Calculated properties

one Sn atom on an ideal, vacancy-free GaSe ML membrane (freestanding) was studied in HSE06+rVV10 on r2SCAN+rVV10 geometries (remark: not checked against measurements; may not be converged; assumes that the spin changes freely), where its penetration barrier through the sheet from the landing site equals 1.05 eV. neutral loss of NH$_{2}$ on electron ionization of gaseous SiH(NH$_{2}$)$_{2}$ (products: SiH(NH$_{2}$)⁺ + NH$_{2}$ + 2 e⁻) was studied in B2GP-PLYP-D3(BJ)//ωB97X-D3(BJ) (remark: not checked against measurements), where its thermodynamic threshold (T = 0 K) equals 11.14 eV. Within r2SCAN+rVV10//rev-vdW-DF2, the reaction Ru(cymene)(chd)* → Ru(cyclo[C(CH(CH2)(CH3))CHCHC(CH3)CHCH])(chd)* + H* on Ru(10-15) (chd: 1,3-cyclohexadiene, cymene: p-cymene) (remark: the same calculation in rev-vdW-DF2 missed its lab check) is found to have an E$_{TS}$ − E$_{IS}$, with the adsorbed reactant as initial state of 0.65 eV and a transition-state energy relative to the gas-phase reactant of -5.75 eV. The reaction Zn* + CH3SH(g) → Zn(SCH3)* + H* (on O) at a top Zn atom (originally bonded to 3 O) on clean w-ZnO(10-10) (1.34 nm^2 surface supercell) was studied in HSE06-D3(BJ)//r2SCAN+rVV10 (remark: not checked against measurements), where its energy of reaction for ligand uptake equals -2.09 eV. Within binary-encounter-Bethe (BEB) theory on Hartree-Fock orbitals with an ωB97M-V threshold, gaseous PbCl (name: lead monochloride) (remark: not checked against measurements; too low, as an outer core shell is left out) is found to have a Maxwellian-averaged ionization rate coefficient at an electron temperature of 2 eV of 7.1e-16 m³/s, a Maxwellian-averaged ionization rate coefficient at an electron temperature of 3 eV of 3.9e-15 m³/s, a Maxwellian-averaged ionization rate coefficient at an electron temperature of 5 eV of 1.9e-14 m³/s and a Maxwellian-averaged ionization rate coefficient at an electron temperature of 10 eV of 7.5e-14 m³/s. gaseous Ir(EtCp)⁻ (quartet, anion of: (ethylcyclopentadienyl)iridium) was studied in ωB97X-D3(BJ), where its zero-point vibrational energy (ZPVE) equals 3.776 eV. Within HSE06 on r2SCAN geometries, Fe on Si's site at the 90° Shockley partial in Si (Fd-3m) (Burgers vector 1/6⟨112⟩, line along ⟨110⟩, glide plane (111), core structure: glide set, with the double-period reconstruction, one defect per 15.4 Å of line) (remark: not checked against measurements) is found to have an equilibrium charge state q at the dislocation core for E$_{F}$ = E$_{VBM}$ + E$_{g}$/2 of -1 e, a most stable charge state in the bulk with the Fermi level at mid-gap of -1 e, an ε(+1/0) − E$_{VBM}$,bulk at the core of 0.18 eV, an ε(0/-1) − E$_{VBM}$,bulk at the core of 0.41 eV, a charge transition level ε(+1/0) in the bulk, relative to the VBM of 0.11 eV and a charge transition level ε(0/-1) in the bulk, relative to the VBM of 0.40 eV. Within HSE06 (partly with r2SCAN force constants) + T-matrix and Boltzmann transport, In-site Li (Li$_{\mathrm{In}}$) in IGZO (ZnInGaO$_{4}$) (R3m, No. 160) (ordered structure, charge state -2, phonon-carrier scattering neglected, directionally averaged) (remark: the same calculation in r2SCAN missed its lab check on dopants that give free carriers; the defect's scattering is probably a little low; the real, disordered material conducts heat much less well; rough, as an atom is too loosely held to be harmonic) is found to have a lattice thermal conductivity at room temperature for a defect concentration of 1 × 10¹⁷ cm⁻³ of 25.4 W m⁻¹ K⁻¹, a κ$_{lat}$(300 K) at a defect concentration of 1×10¹⁸ cm⁻³ of 25.3 W m⁻¹ K⁻¹, a κ$_{L}$ at room temperature with 1 × 10¹⁹ defects/cm³ of 24.5 W m⁻¹ K⁻¹, a lattice contribution to the thermal conductivity at room temperature with 1 × 10²⁰ defects per cm³ of 19.5 W m⁻¹ K⁻¹ and a lattice part of the thermal conductivity at room temperature with 1 × 10²¹ defects per cm³ of 9.86 W m⁻¹ K⁻¹. Within CCSD(T)//ωB97X-D3(BJ), the gas-phase dissociative electron attachment e⁻ + BH2(NEt2) → BH(NEt2)⁻ + H (remark: not checked against measurements) is found to have a thermodynamic threshold (T = 0 K) of 4.53 eV. Within r²SCAN, O in an interstitial position (O$_{\mathrm{i}}$) in molybdenum (Mo) (Im-3m, No. 229) (O absorbed from O$_{2}$ gas into its preferred site, coordinated to 6 Mo) (remark: this method missed its lab check on heats of solution) is found to have a solution energy E$_{sol}$ excluding zero-point energy of -0.22 eV and an E$_{sol}$ (with ZPE) of -0.21 eV. Within r²SCAN, Ir in an interstitial position (Ir$_{\mathrm{i}}$) in baddeleyite-type hafnium(IV) oxide (spin-polarized, total moment 0 μB at charge state +1 and 1 μB at charge state 0) (remark: one charge is never the lowest (negative U); the host also self-traps holes; such energies were too low in their lab check) is found to have a vertical emission energy for radiative hole capture at charge state 0 of 2.16 eV. Within r2SCAN+rVV10, the reaction [C5H15N2Si]* + Ru(tmm)(CO)3 → [C5H15N2Si]Ru(tmm)(CO)2* + CO (Ru(tmm)(CO)3 = tricarbonyl(trimethylenemethane)ruthenium) at a full inhibitor layer of tris(dimethylamino)(methyl)silane (bound by SiMe(NMe2)3 + H* → SiC5H15N2* + C2H7N; 0.7 per nm²) on methylated amorphous SiO2 (a model of SiOCH), with 2.8 Si-CH3 and 1.4 OH per nm² (1.45 nm² cell) (remark: an unconfirmed saddle; one patch of a glass that a learned potential made; the slab may have a lower form) is found to have a Bader partial charge on the reacting N atom in the transition-state structure of -1.45 e, a Bader partial charge on the reacting Ru atom in the transition-state structure of 0.86 e and a Bader partial charge on the reacting C atom in the transition-state structure of 1.11 e. Within ωB97X-D3(BJ), gaseous Mo(CO)4(NH3) (name: amminetetracarbonylmolybdenum) is found to have a largest carbon–molybdenum–nitrogen bond angle of 168 deg. Within ωB97M-V//PBE0-D3(BJ), the gas-phase reaction AlHF2 → AlF + HF (remark: this method missed its lab check on main-group barriers) is found to have a single-step activation enthalpy at 298 K of 302.7 kJ mol⁻¹. Within binary-encounter-Bethe (BEB) theory on Hartree-Fock orbitals with an ωB97M-V threshold, gaseous Hf(OMe)4(AsH3) (name: (arsine)tetramethoxohafnium) (remark: not checked against measurements; Hartree-Fock's electronic state may differ from DFT's) is found to have a peak value of the total electron ionisation cross-section Q$_{ion}$ of 25.7 Å² and an incident electron energy at maximum ionization cross section of 80 eV. gaseous Ru(CO)⁻ (doublet, anion of: carbonylruthenium) was studied in PBE0-D3(BJ)//ωB97X-D3(BJ), where its ΔE$_{elec}$ (quartet − doublet) equals 0.40 eV. Within r2SCAN with spin–orbit coupling + Boltzmann transport with a constant mean free path, YCuPb (P63mc) (r2SCAN structure) (remark: not checked against measurements) is found to have a transverse orbital magnetoresistance ratio averaged over three axes for field times mean free path of 100 T nm of 1.6 %, a transverse orbital magnetoresistance ratio averaged over three axes for field times mean free path of 1000 T nm of 80 %, an orbital LMR at B × MFP = 100 T nm (mean of three axes) of 0.39 % and an orbital LMR at B × MFP = 1000 T nm (mean of three axes) of 7.3 %. Within r2SCAN+rVV10, the reaction O-H* + MoCl5 → O-MoCl4* + HCl at a full inhibitor layer of aniline (bound by aniline + OH* → C6H6N* + H2O; 2.3 per nm²), less one molecule per cell, on m-ZrO$_{2}$(-111) hydroxylated with 4.5 bridging OH nm⁻² (simulation cell cross-section 1.33 nm²) (remark: its electronic state is in doubt) is found to have a Bader partial charge on the reacting O atom in the transition-state structure of -1.20 e, a Bader partial charge on the reacting H atom in the transition-state structure of 0.61 e, a Bader partial charge on the reacting Mo atom in the transition-state structure of 2.02 e and a Bader partial charge on the reacting Cl atom in the transition-state structure of -0.70 e. the aqueous cleavage of the Si-Si bond of Si(SiH3)(CH3)(OH)-SiH3 (a cluster model of silicon with carbon) by OH⁻ (3 added explicit waters, c(etchant) = 1 mol/L, along the associative path) was studied in ωB97M-V/C-PCM//B3LYP-D4 (remark: this method missed its lab check; B3LYP-D4 and ωB97M-V disagree, so the saddle may be misplaced), where its Gibbs free energy barrier at 25 °C (largest rise from the reactants or any preceding minimum) equals 52.8 kJ mol⁻¹ and its log10 of the per-bond transition state theory rate in s⁻¹ at 25 °C in 1 M etchant equals 3.5. Within B3LYP-D4/C-PCM, the second transition state in the aqueous oxidation of the Si-H bond of Si-H at a corner of a ten-atom cage cut from silicon and capped with H, as on a (111) face (a cluster model of silicon) by H2O2 (3 further explicit waters, etchant at 1 mol/L, multistep oxidation; at this point: H-O forms, Si-H breaks and O-O breaks) is found to have a silicon–hydrogen separation along the bond to the leaving group of 1.552 Å and an abs(ν$_{imag}$) of 548 cm⁻¹. Within RPBE + dilute-defect thermodynamics, Cu$_{3}$Al (Pmmn, No. 59) (0.2 at.% Al excess, a < b) (remark: the same calculation in r2SCAN missed its lab check on diffusion in compounds; a lower path may exist) is found to have an effective activation energy for diffusion along b via the Al antisite-vacancy pair at 300 °C (formation + migration) of 1.53 eV and an effective activation energy for divacancy-mediated diffusion along the b axis at 300 °C (formation + migration) of 2.98 eV. the reaction Nb(CH3O)5(g) + 2 SiH3CH3(g) → NbSi2(s) + 5 HCHO(g) + 9/2 H2(g) + 2 CH4(g) was studied in CCSD(T) with measured sublimation enthalpies and rev-vdW-DF2's formation energy of the solid, where its ΔH(298 K) of reaction equals 5.07 eV. Within scalar-relativistic LDA, a free pair of neutral neon and tin atoms (zero of energy at infinitely separated atoms, lowest electronic state obtained) (remark: not checked against measurements) is found to have a pair interaction energy at an interatomic distance of 0.5 Å of 980.6 eV, a pair interaction energy at an interatomic distance of 0.6 Å of 553.2 eV, a pair interaction energy at an interatomic distance of 0.7 Å of 332.8 eV, a pair interaction energy at an interatomic distance of 0.8 Å of 211.6 eV, a pair interaction energy at an interatomic distance of 0.9 Å of 137.5 eV and a pair interaction energy at an interatomic distance of 1 Å of 86.41 eV. Within ωB97X-D3(BJ), the gas-phase reaction CH3CH2OH + Si(OH)(OSiH3)3 → H2O + Si(OSiH3)3(OCH2CH3) (second reactant: a molecular model of a lone silanol; surface modeled: silica) is found to have a length of the newly formed H–O bond in the first product of 0.96 Å, a Mayer bond order between the newly bonded H and O atoms in the first product of 1.00, a Si-O bond length in the second product (bond formed by the reaction) of 1.63 Å, a Si–O Mayer bond order in the second product (new bond) of 1.22 and a Hirshfeld charge of the reaction-site Si atom in the second product of 0.60 e. The reaction Hf(NEtMe)4 → HfC12H32N4* (in which the surface's N-Si bond parts; Hf(NEtMe)4 = tetrakis(ethylmethylamido)hafnium) on amorphous Si3N4 with 4.3 NH2 and 4.3 NH per nm² (2.33 nm² cell) was studied in optB88-vdW//r2SCAN+rVV10 (remark: r2SCAN+rVV10 missed its lab check on barriers; its edge-sharing tetrahedra may be unusually reactive; one patch of a glass that a learned potential made; other bonds change too; the slab has a lower form), where its energy barrier with respect to the adsorbed state equals 1.39 eV and its transition-state energy relative to the separated reactants equals 0.03 eV. A Ga atom (bonded to 4 O; to 5 O without the defect; 2.32 Å from the defect) at an O vacancy (charge +2; the missing O was bonded to 2 In and 1 Ga; nearest metals In at 2.2 Å, Ga at 2.3 Å, In at 2.6 Å, In at 3.0 Å and Ga at 3.4 Å) in amorphous In-Ga-Zn oxide (In:Ga:Zn = 3:2:1) was studied in r²SCAN (remark: not checked against measurements; a learned potential made the glass; without the cell's charged background, about 0.2 eV higher per unit of positive charge; with the core hole its sign may differ), where its initial-state Ga 1s core-level binding energy shift relative to the Ga average in the defect-free film equals 0.26 eV and its defect-induced initial-state shift in the Ga 1s binding energy of the same atom equals 0.41 eV. Within r2SCAN-D4//PBE0-D3(BJ), the gas-phase reaction SbMe2F → SbMe2 + F is found to have a BDE at 298 K of 456.8 kJ mol⁻¹. Shear displacement of 1/3[-12-10] across the (10-10) slip plane in aluminium nitride (AlN) (P6$_{3}$mc, No. 186) (slip plane between atomic planes 1.79 Å apart, p = 2×10²⁰ cm⁻³) was studied in HSE06 on r2SCAN geometries (remark: not checked against measurements), where its unstable stacking fault energy γ$_{usf}$ with relaxation only normal to the slip plane equals 2748 mJ/m². Al-site In (In$_{\mathrm{Al}}$) in aluminium antimonide (AlSb) (F-43m, No. 216) (N$_{defect}$ = 1E+20 cm-3, zero defect charge) was studied in HSE06 (partly with r2SCAN force constants) + T-matrix and Boltzmann transport (remark: the same calculation in r2SCAN missed its lab check), where its lattice thermal conductivity κ$_{L}$ at 200 K equals 46.9 W m⁻¹ K⁻¹, its lattice thermal conductivity κ$_{L}$ at 400 K equals 26.7 W m⁻¹ K⁻¹ and its lattice thermal conductivity κ$_{L}$ at 600 K equals 18.4 W m⁻¹ K⁻¹. Within optB88-vdW//rev-vdW-DF2, cyclo[CH2CH2CH2CH2CH] adsorbed on Si-terminated ZrSi2(021) (axes c < a < b) (remark: the same calculation in rev-vdW-DF2 missed its lab check) is found to have a reaction energy of formation from gaseous CH$_{4}$ and gaseous H$_{2}$ of 2.85 eV. Within B2GP-PLYP-D3(BJ)//ωB97X-D3(BJ), the gas-phase dissociative ionization e⁻ + 2-C5F8 → CF3CCCF2CF2 + F⁺ + 2 e⁻ (parent molecule: octafluoro-2-pentyne) (remark: this method's mean absolute error is over its lab check's limit) is found to have a thermodynamic threshold (T = 0 K) of 22.57 eV. Within RPBE on rescaled r2SCAN geometries, an additional N atom in a-TiSi (no ZPVE, mean of per-cell values) (remark: not checked against measurements; a site's energy may be too low, if the glass itself settled; a learned potential made the glass) is found to have an energy of solution per solute atom at the most favorable site with respect to gas-phase N$_{2}$ of -1.59 eV.